First-principles data

Calculations on tetragonal Li7O2Cl3 in I4/mmm (under 1.5 GPa pressure) with DFT (PBEsol) yield a static permittivity of 14.8. Calculations on Ba4P2IBr in P2/m with DFT (r2SCAN) yield a static permittivity of 13.1. Calculations on orthorhombic AlAuO2 in Pna2_1 with DFT (PBEsol) yield a static permittivity of 7.8. With DFT (r2SCAN), we obtain for cubic OsSrBaH6 in F-43m a static permittivity of 10.6. With DFT (PBEsol), we obtain for triclinic Bi3Ba4SbO10 in P1 a static permittivity of 30.1. Calculations on NaYO2 in P63/mmc with DFT (r2SCAN) yield a static permittivity of 14.0. With DFT (PBEsol), we obtain for monoclinic Zn2Cd2SeS3 in C2 (remark: doubtful) a static permittivity of 10.0. With DFT (r2SCAN), we obtain for monoclinic Zn2CdMgTe4 in Cm a static permittivity of 9.8. With r2SCAN+D3(BJ)-ATM, we obtain for orthorhombic CaO2 in Pna2_1 (-1% biaxial strain parallel to (001)) a static permittivity of 8.5. With PBEsol+D3(BJ)-ATM, we obtain for tetragonal ScCuCl4 in I-4 a static permittivity of 5.9. Calculations on tetragonal SnMgK2S4 in I-42m (fixed K2MgGeS4 cell) with DFT (PBEsol) yield a static permittivity of 8.2. With DFT (PBEsol), we obtain for rhombohedral In3Sc4N7 in R3m a static permittivity of 44.3.